First-principles data

Calculations on the silicon–titanium complex (Si_Al–Ti_Al) in AlN (charge -1, spin 3/2, about C1 symmetry, nucleus: Al with 4 N at 1.89 to 1.96 Å, 2.87 Å from the atom with the most spin) with PBEsol on HSE06 geometries (remark: the isotropic part lacks core polarization) yield a ²⁷Al isotropic hyperfine coupling constant of 15.6 MHz and a b(²⁷Al) = (A_∥ − A_iso)/2 of 3.48 MHz.
With r2SCAN on HSE06 geometries, we obtain for Pt on Al's site in α-Al2O3 [R-3c] (charge +2, spin 1/2, about C1 symmetry, nucleus: Al with 6 O at 1.84 to 1.97 Å, 3.35 Å from the atom with the most spin) (remark: the isotropic part lacks core polarization) a ²⁷Al isotropic hyperfine coupling constant of -8.60 MHz and a b(²⁷Al) = (A_∥ − A_iso)/2 of 0.45 MHz.